Simulation summary

According to ωB97X-D3(BJ), the gas-phase reaction of CuCl with SiH2Cl2 giving the oxidative-addition product CuH(SiHCl2)Cl has a Hirshfeld charge q_Cu in reactant 1 of 0.42 e, a reacting Si-H bond distance in reactant 2 of 1.47 Å, a Mayer bond order in reactant 2 of the Si–H bond involved in the reaction of 0.94 and a net atomic charge of Si in the second reactant from Hirshfeld analysis of 0.35 e.